Computed values

| compound | symmetry | method | remark | formation energy from the elements [eV per atom] |
|---|---|---|---|---|
| LiNi2Sb | Fm-3m | MS2 | doubtful: it includes the strain energy of another functional's geometry | -0.3 |
| Nb3MoAl2C2 | P3m1 | HSE06 | doubtful: it includes the strain energy of another functional's geometry | -0.6 |
| Rb2LiScCl6 | Fm-3m | WC | doubtful: it includes the strain energy of another functional's geometry | -2.1 |
| BaO3Pd | P6_3/mmc | PBEsol | - | -1.6 |